DFT results

compound; symmetry; system; functional; remark; result
monoclinic hafnium dioxide; P2₁/c, No. 14; H interstitial adjacent to a substitutional Ba impurity at the Hf site, M_tot = 1 μ_B at q = 0, M_tot = 0 μ_B at q = -1, metastable state at q = -1; HSE06; "one charge is never the lowest (negative U); the host also self-traps holes; from an extrapolated curve; such barriers missed their lab check, and real ones can be far lower"; classical hole trapping barrier from configuration-coordinate potential energy curves, defect charge -1 before capture 0.01 eV
second transition state in the aqueous cleavage of the Si-Si bond of Si(OH)3-SiH2PH2 (a cluster model of phosphorus-doped silicon) by HF; -; "3 further explicit waters, etchant at 1 mol/L, associative path; at this point: Si-Si breaks"; ωB97M-V/SMD//B3LYP-D4; -; "Wiberg bond index (WBI) for the Si-Si bond to the departing group 0.29; central Si atomic charge (IAO) 1.89 e; IAO atomic charge on the departing Si atom -0.15 e"
pseudomorphic Si on Si0.75Ge0.25(001); -; "Si atom (bonded to 1 H at 1.70 Å and 4 Si at 2.35 to 2.54 Å; bonded to the added H; 0.9 Å into the Si from the interface) at interstitial H (charge -1; 1.9 Å into the Si from the interface) in a stack"; HSE06 ΔSCF; "atoms' shifts narrowly missed their lab check; one small model of the interface; the frozen core made Si's shifts 12% too large in test molecules; includes this model's interface dipole"; ΔE_B(Si 2p) with respect to the mean E_B inside the Si₀.₇₅Ge₀.₂₅ without the defect -0.43 eV
CH₃O-precovered (8.6 nm⁻²), Al-terminated Al₃Ta(110) with adsorbed AlH(CH₃)₂; -; slab cell with a surface area of 1.4 nm²; RPBE//rev-vdW-DF2; "the same calculation in rev-vdW-DF2 missed its lab check on clean surfaces; the surface itself rearranges; the layer rearranges into a higher form than its reference, and a lower one may exist; an adsorbed state may be short-lived; the layer has a lower arrangement that the search missed"; surface binding energy of the adsorbate, E_b (negative if bound) 0.52 eV
B/CoSi₂(110) (Co–Si-terminated surface); -; boron coverage of 1.2 nm⁻², most stable position; rev-vdW-DF2; -; "smallest of the three boron vibration frequencies in the rigid-lattice approximation 468 cm-1; vibrational wavenumber of B in the frozen host (intermediate mode of three) 500 cm-1; wavenumber ν̃ of the highest of three localised boron vibrations in a static lattice 786 cm-1"
4H-silicon carbide; -; substitutional Mg impurity at the Si site adjacent to antisite C on the Si sublattice, 4H polytype, charge -1, spin 1/2, on the quasi-cubic site of Si and the quasi-cubic site of Si, about C1 symmetry, nucleus: C with 1 C at 1.67 Å and 3 Si at 1.92 to 1.94 Å, 2.5 Å from the atom with the most spin; PBEsol on HSE06 geometries; -; "isotropic ¹³C hyperfine coupling constant 30.7 MHz; b(¹³C) (where A∥ = a + 2b) 8.05 MHz; net spin within the atom's Voronoi cell 0.072 electrons"
alpha-aluminium oxide; -; substitutional Zn impurity at the Al site adjacent to a substitutional C impurity at the Al site, charge -1, spin 1/2, about C1 symmetry, nucleus: Al with 6 O at 1.75 to 2.12 Å, 3.09 Å from the atom with the most spin; PBEsol on HSE06 geometries; the isotropic part lacks core polarization; "isotropic ²⁷Al HFCC 23.0 MHz; b(²⁷Al) = (A_∥ − A_iso)/2 1.68 MHz"
boron nitride; F4̄3m, No. 216; N recoil, E_PKA = 32.6 eV, single run, coordination 4 B, 184-atom box, 0 K, recoil angle ≈3° to [111] and 68° to a PKA-to-neighbor bond vector, impact parameter b = 0.2 Å for B 4.7 Å ahead; r²SCAN molecular dynamics; -; "instantaneous KE of the primary recoil (t = 25.94 fs) 2.25 eV; instantaneous KE of the primary recoil (t = 40.53 fs) 0.13 eV; instantaneous KE of the primary recoil (t = 59.74 fs) 0.75 eV; instantaneous KE of the primary recoil (t = 87.04 fs) 0.04 eV; instantaneous KE of the primary recoil (t = 130.66 fs) 0.09 eV"
an O vacancy holding two H in amorphous In-Ga oxide (In:Ga = 1:5); -; Fermi level at the conduction band minimum, against ½O2 and ½H2; DD-PBE0; "a learned potential made the glass; not checked against measurements"; std. dev. of formation energy over sites, q = +2 0.48 eV
carbon; Fd3̄m, No. 227; substitutional Pt dopant, charge -2, spin 1, about C3v symmetry, nucleus: C with 3 C at 1.47 to 1.50 Å and 1 Pt at 1.89 Å, 1.89 Å from the atom with the most spin, mean of 3 alike; PBEsol on HSE06 geometries; the ground state is unsure; "isotropic ¹³C hyperfine coupling constant 5.86 MHz; b(¹³C) (where A∥ = a + 2b) 12.5 MHz; net spin within the atom's Voronoi cell 0.211 electrons"
amorphous ZrF4; -; reaction Zr* + 4 F* + 4 HI(g) → Zr vacancy + ZrI4(g) + 4 HF(g) at a top Zr atom (originally bonded to 6 F), 1.39 nm² cell; r²SCAN+rVV10; "this method missed its lab check on which materials etch; one site of one small amorphous model"; overall reaction energy per atom removed 4.11 eV
zincblende indium(III) phosphide; F4̄3m, No. 216; substitutional Si impurity at the In site adjacent to a substitutional Cd impurity at the In site, lowest-energy configuration for each charge state; HSE06; -; "lowest eigenvalue of the elastic dipole tensor in charge state 0 (positive for lattice expansion) -7.9 eV; intermediate principal elastic dipole component, charge 0 (sign convention: positive = expansive) -7.5 eV; P_1 in the 0 charge state (elastic dipole principal values ordered P_1 ≥ P_2 ≥ P_3, positive for dilatation of the crystal) -7.1 eV"
ordered Hf₀.₅Zr₀.₅O₂; Pc, No. 7; substitutional Ta impurity at the Hf site adjacent to a substitutional C impurity at the O site, orthorhombic (polar), (001) planes occupied alternately by Hf and Zr, defect charge +3, O site with CN = 3, C1 local symmetry; HSE06 at r²SCAN's lattice; -; ⟨d(C–O)⟩ over 2 O neighbors of the defect C 1.476 angstrom
Ru(0001)-(2×2)-O (hcp hollow, 1/4 ML); -; "band of the bend of CH bonded to two C and Pt (the 2nd highest in wavenumber of 7 such; one mode per cell) at the reacting site after the step Pt(MeCp)Me3 → Pt(MeCp)Me2* + Me*, 1.0 nm² per periodic cell"; rev-vdW-DF2; "not checked against measurements; the product may have lower forms"; IR intensity per cell with the field normal to the surface 0.0 km/mol
Sb_S in free-standing monolayer 1T-PtS₂; -; -; HSE06; such sites, shapes and spins missed their lab check; "d_NN(Sb–Pt), q = -1 2.62 angstrom; Bader charge of the Sb atom in charge state -1 0.76 e"
amorphous In-Zn-O with In:Zn = 5:1; -; In atom (bonded to 5 O at 2.00 to 2.29 Å), melt-quench model no. 5, without defects; r²SCAN with semicore states; "such values missed their lab check, which had only other elements; a learned potential made the glass"; C_Q (e²qQ/h) of ¹¹⁵In -333 MHz